Calculated properties

formula  method  remark  thermochemical threshold E_th(0 K) [eV]
ReI4⁺ + I + 2e⁻ channel in electron ionization of gaseous ReI5  r2SCAN-D4//ωB97X-D3(BJ)  not checked against measurements  8.65
dissociative electron capture by gaseous AsCl2 to give AsCl + Cl⁻  CCSD(T)//ωB97X-D3(BJ)  not checked against measurements  -0.46